Computed values

We ran OFR2 on Sn₂PtSe₃S₃ (P1) and found that its average electron effective mass is 0.48 m0.
We ran PBEsol+D3 on KCaBiI6 (P312) and found that its average electron effective mass is 1.02 m0.
We ran r2SCAN on TlCu₃SeS (C2/m) (remark: doubtful) and found that its average electron effective mass is 0.36 m0.
When Ti₂N₂O (I4/mmm) is calculated with PBEsol (remark: doubtful), the average electron effective mass is 0.23 m0.
When Li₆S₂Se (I4/mmm) is calculated with r2SCAN (remark: doubtful), the average electron effective mass is 0.39 m0.
We ran PBEsol on BaVBiO₆ (P312) and found that its average electron effective mass is 0.50 m0.
We ran PBEsol on Sr₄PbTeSe₄ (I4/m) and found that its average electron effective mass is 0.41 m0.
When Ag₂InAlS₂Se₂ (C2) is calculated with PBEsol, the average electron effective mass is 0.11 m0.
We ran TASK on Ca2PbBr6 (C2/m) (remark: doubtful) and found that its average electron effective mass is 1.14 m0.
We ran r2SCAN+D3(BJ)-ATM on In₂SiGeO₆ (P31m) and found that its average electron effective mass is 0.30 m0.
When SrZnCdF₆ (P312) is calculated with GLLB-SC, the average electron effective mass is 0.69 m0.
When B₅N₃PAs (Imm2) is calculated with PBEsol (remark: doubtful: the gap is so narrow that the bands may be inverted), the average electron effective mass is 0.25 m0.